First-principles data

| Compound | System | Theory | Remark | Result |
|---|---|---|---|---|
| am-InGaZnO4 | Ga atom (neighbours O at 1.79, 1.86 and 1.93 Å; H at 1.63 Å; nearest metal Ga at 3.28 Å; 1.63 Å from the defect) at an O vacancy holding one H (charge 0; as H on metal; the missing O was bonded to 2 Ga and 1 Zn; nearest metals Zn at 1.8 Å, Ga at 1.9 Å, Ga at 1.9 Å, Zn at 3.2 Å and In at 3.3 Å) | LAK on r²SCAN geometries | not checked against measurements; a learned potential made the glass; it may ionize in a larger cell; the isotropic part lacks core polarization; this form is never the stable one in HSE06 | a_iso for ⁶⁹Ga 75.0 MHz; smallest-magnitude ⁶⁹Ga A-tensor principal value 67.0 MHz; ⁶⁹Ga hyperfine coupling Ayy (intermediate-magnitude principal value) 68.2 MHz; gallium-69 principal hyperfine parameter A of largest magnitude 90.0 MHz |
| an extra Li atom in amorphous La2O3 | charge +1, Fermi level at mid-gap, mean over cells' lowest sites | r²SCAN+rVV10 on r²SCAN geometries | not checked against measurements; a learned potential made the glass; the glass settled further in some cells | solution energy referenced to bulk Li -1.98 eV; dissolution energy with respect to a free Li atom -3.60 eV |
| wurtzite GaN containing 50 at.% lutetium relative to total cations | stress-free, one quasi-random Ga24Lu24N48 cell, single domain | HSE06 | not checked against measurements | piezoelectric coefficient e33 2.33 C m⁻²; piezoelectric coefficient e31 -0.58 C m⁻²; piezoelectric coefficient e15 -0.17 C m⁻²; piezoelectric modulus e31,f of a laterally clamped film -2.26 C m⁻² |
| Rh(C2H4)(acac) surface species on the (211) facet of Rh | acac: acetylacetonate | rev-vdW-DF2 | - | net atoms-in-molecules (AIM) charge of the adsorbate -0.37 e; work function shift on adsorption at 1 adsorbate per 1.78 nm² -0.52 eV; upper end of the adsorbate's harmonic vibrational spectrum 3100 cm^-1 |